Computed values

formula, system, theory, remark, result
"Ru(0001)-p(2×2)-O (θ = 1/4, hcp sites)", "C atom (bonded to 2 H and 2 C) of intact adsorbed Si(nPr)(OMe)3, coverage 0.57 per nm²", RPBE ΔSCF on r²SCAN+rVV10 geometries, not checked against measurements, "core-level C 1s binding-energy shift (relative to C bonded to 2 H and 2 C in gaseous Si(nPr)(OMe)3, after adding the adsorbate-free surface's work function) -0.82 eV"
"Mo(110)-(2×1)-O (θ = 1/2, 3-fold hollow sites)", "C atom (in C8H21N2Si; bonded to 2 H, N and C; one of 4 alike) of reacted SiH2(NEt2)2 (split into C8H21N2Si (on O) and H (on Mo)), coverage 0.55 per nm²", RPBE ΔSCF on r²SCAN+rVV10 geometries, not checked against measurements; other products may be lower, "core-level C 1s binding-energy shift (relative to C bonded to 2 H, N and C in gaseous SiH2(NEt2)2, after adding the adsorbate-free surface's work function) -0.53 eV"
"hydroxylated monoclinic HfO2(-111) slab carrying 2.3 terminal OH groups, 2.3 bridging OH groups and 2.3 H2O molecules per square nanometer of surface", "C atom (bonded to 3 H and C; C-C 1.48 Å) of intact adsorbed acetylacetone (enol), coverage 0.76 per nm²", HSE06 ΔSCF on r²SCAN+rVV10 geometries, "not checked against measurements; at best metastable, as a reacted form is lower", "carbon 1s core-electron binding energy shift (ΔCEBE) relative to the C site bonded to 3 H and one C in gaseous H(acac), 1.49 Å from its non-hydrogen neighbor 0.29 eV"
bare (0001) face of beta-Si3N4, "C atom (bonded to 3 H and C; C-C 1.52 Å) of intact adsorbed Ru(EtCp)2, coverage 0.67 per nm²", HSE06 ΔSCF on r²SCAN+rVV10 geometries, "not checked against measurements; the surface is metastable, as it has a lower form; partly dissociated, with a bond stretched by over 18%", core-level C 1s binding-energy shift (relative to C bonded to 3 H and C in gaseous Ru(EtCp)2) 1.30 eV
α-cristobalite SiO2(101) with 2.4 OSiMe3 and 2.4 OH per nm², "C atom (in a molecule with no bond to the surface; bonded to H, O and C) of intact adsorbed benzaldehyde, coverage 0.61 per nm²", r²SCAN ΔSCF on r²SCAN+rVV10 geometries, "not checked against measurements; one of several forms of this termination; at best metastable, as a reacted form is lower; less sure, as electrons probably drifted into a level that the hole pulls down", "core-level C 1s binding-energy shift (relative to C bonded to H, O and C in gaseous benzaldehyde) -0.65 eV; final-state (screening) part of the C 1s shift (relative to C bonded to H, O and C in gaseous benzaldehyde) -1.07 eV"
adsorbate-free Cu(111), "C atom (bonded to H, 2 C and La; one of 15 alike) of intact adsorbed LaCp3, coverage 1.14 per nm²", r²SCAN ΔSCF on r²SCAN+rVV10 geometries, "not checked against measurements; at best metastable, as a reacted form is lower", "core-level C 1s binding-energy shift (relative to C bonded to H, 2 C and La in gaseous LaCp3, after adding the adsorbate-free surface's work function) -1.29 eV; initial-state part of the C 1s shift (relative to C bonded to H, 2 C and La in gaseous LaCp3, after adding the adsorbate-free surface's work function) 0.44 eV; final-state (screening) part of the C 1s shift (relative to C bonded to H, 2 C and La in gaseous LaCp3, after adding the adsorbate-free surface's work function) -1.73 eV"
adsorbate-free W(110), "C atom (in C8H21N2Si; bonded to 2 H, N and C; C-N 1.46 Å, C-C 1.52 Å; one of 2 alike) of reacted SiH2(NEt2)2 (split into C8H21N2Si (on W) and H (on W)), coverage 0.67 per nm²", RPBE ΔSCF on r²SCAN+rVV10 geometries, "not checked against measurements; other products may be lower; the hole is probably overscreened in this small cell; a charge-transfer final state, so the main line may lie higher", "core-level C 1s binding-energy shift (relative to C bonded to 2 H, N and C in gaseous SiH2(NEt2)2, after adding the adsorbate-free surface's work function) -0.39 eV"
adsorbate-free Ir(111), "C atom (in CO; bonded to O, and to Ir of the surface) of the adsorbed product of the step Ni(CO)4 → Ni(CO)3* + CO*, coverage 0.98 per nm²", r²SCAN ΔSCF on r²SCAN+rVV10 geometries, not checked against measurements; the product may have lower forms, "C 1s CLS with the bare substrate's work function added, vs. gaseous Ni(CO)4 (C site bonded to O and Ni) -2.34 eV; initial-state part of the C 1s shift (relative to C bonded to O and Ni in gaseous Ni(CO)4, after adding the adsorbate-free surface's work function) 0.63 eV; final-state (screening) part of the C 1s shift (relative to C bonded to O and Ni in gaseous Ni(CO)4, after adding the adsorbate-free surface's work function) -2.97 eV"
"bare (010) surface of NiSi (space group Pnma, b < a and b < c)", "C atom (bonded to H, O and 2 C; one of 4 alike) of intact adsorbed Ti(OiPr)4, coverage 0.44 per nm²", r²SCAN ΔSCF on r²SCAN+rVV10 geometries, "not checked against measurements; the thin slab distorts; the surface is metastable, as it has a lower form; partly dissociated, with a bond stretched by over 18%", "core-level C 1s binding-energy shift (relative to C bonded to H, O and 2 C in gaseous Ti(OiPr)4, after adding the adsorbate-free surface's work function) -0.33 eV; initial-state part of the C 1s shift (relative to C bonded to H, O and 2 C in gaseous Ti(OiPr)4, after adding the adsorbate-free surface's work function) 1.65 eV; final-state (screening) part of the C 1s shift (relative to C bonded to H, O and 2 C in gaseous Ti(OiPr)4, after adding the adsorbate-free surface's work function) -1.98 eV"
(2×1)-reconstructed Si(100) surface with each dimer atom capped by one H, "C atom (in C7H7O; bonded to H and 2 C; one of 5 alike) of reacted benzaldehyde (turned into C7H7O (with H from the slab, on Si)), coverage 0.85 per nm²", PBEsol ΔSCF on r²SCAN+rVV10 geometries, not checked against measurements; other products may be lower, "core-level C 1s binding-energy shift (relative to C bonded to H and 2 C in gaseous benzaldehyde, a mean over 5 such atoms) -1.67 eV"
4H-silicon carbide, "Ir in an interstitial position (Ir_i), 4H polytype, charge -1, atom: C with 3 Si at 1.76 to 1.88 Å and 1 Ir at 2.08 Å, 2.1 Å from the defect", r²SCAN ΔSCF, such values missed their lab check, C 1s core-level shift relative to the same site in the perfect crystal -1.24 eV; C 1s XPS chemical shift vs. the mean of all carbon sites in the defect-free crystal -1.27 eV; initial-state contribution to the C 1s core-level shift relative to the same site in the perfect crystal -0.91 eV; final-state relaxation contribution to the C 1s BE shift from the perfect-lattice value at the same site -0.33 eV
pristine (0001) facet of α-phase Al2O3, "C atom (bonded to 2 H and 2 F) of intact adsorbed CH2F2, coverage 0.73 per nm²", HSE06 ΔSCF on r²SCAN+rVV10 geometries, "not checked against measurements; less sure, as electrons probably drifted into a level that the hole pulls down", C 1s XPS chemical shift vs. C bonded to 2 H and 2 F in CH2F2 vapor -0.53 eV
hydroxylated (0001) slab of hexagonal La2O3 (OH coverage: 10.0 nm⁻²), "C atom (bonded to O and 2 C, and to O of the surface) of intact adsorbed hexafluoroacetylacetone (enol), coverage 0.83 per nm²", HSE06 ΔSCF on r²SCAN+rVV10 geometries, "not checked against measurements; one of several forms of this termination; the surface is metastable, as it has a lower form; a bond of the surface opens; a little less sure, as it converged slowly", "ΔE_B(C 1s) vs. C bonded to O and 2 C in Hhfac(g) (heavy-neighbor distances 1.23, 1.43 and 1.54 Å) -2.55 eV"
gaseous fluoromethane (CH3F), "C atom (bonded to 3 H and F), isolated molecule", all-electron r²SCAN ΔSCF on r²SCAN+rVV10 geometries, -, C 1s BE shift from C with 4 bonded H neighbors in CH4 vapor 2.72 eV